At the HISS level, Rh_Hf in ordered Hf0.5Zr0.5O2 [Pc] (net spin 1 μB at charge -2 and 0 μB at charge -3, in a metastable form at charge -3) (remark: a lower electronic state was found; one vibration describes it poorly; such values missed their lab check) shows a Huang–Rhys factor for lattice relaxation after the charge-state change -3 → -2, evaluated in charge state -2 of 47, an effective mode energy in charge state -2, one-dimensional -2/-3 configuration coordinate of 26 meV, a Huang–Rhys factor for lattice relaxation after the charge-state change -2 → -3, evaluated in charge state -3 of 38 and an effective mode energy in charge state -3, one-dimensional -2/-3 configuration coordinate of 32 meV.
According to r2SCAN+rVV10, Zn-Ti co-doped wurtzite AlN with 8.33% Zn and 8.33% Ti on the cation sites ((0001) film at -1% biaxial strain, one quasi-random Al40Zn4Ti4N48 cell, uniform polarization reversal through the layered hexagonal structure) (remark: this method missed its lab check; real films switch at far lower fields) has an intrinsic coercive field from the maximum slope of the switching path, forward of 35.9 MV/cm and an intrinsic coercive field from max. dE/dP along the path, backward switching of 35.1 MV/cm.
At the HSE06 on r2SCAN geometries level, a Zn atom (neighbours O at 1.90, 2.03, 2.06 and 2.20 Å; H at 1.73 Å; nearest metal Zn at 2.93 Å; 1.73 Å from the defect) at interstitial H (charge -1; as H on metal; nearest metals Zn at 1.7 Å, Zn at 1.9 Å, In at 2.3 Å, Ga at 2.4 Å and Zn at 3.1 Å) in a-In–Ga–Zn–O with cation ratio In:Ga:Zn = 5:1:3 (remark: such values missed their lab check; a learned potential made the glass; usually not the lowest form at this charge) shows a ⁶⁷Zn quadrupolar coupling constant C_Q of 14.6 MHz and a quadrupole asymmetry parameter η of 0.64.
At the r2SCAN+rVV10 level, the band of the twist of NH2 bonded to Hf and Si (mixed with the wag of NH2 bonded to Hf and Si; rock of CH3 bonded to N; one mode per cell) at the reacting site after the step N-H* + Hf(NMe2)4 → N-Hf(NMe2)3* + HNMe2 on β-Si3N4(10-10) with 4.5 NH2 and 4.5 NH per nm² (1.3 nm² cell) (remark: such values missed their lab check in r2SCAN+rVV10; the product may have lower forms) shows a wave number (harmonic) of 1079 cm⁻¹ and a harmonic wavenumber ν̃ of the deuterated analogue (D instead of H) of 827 cm⁻¹.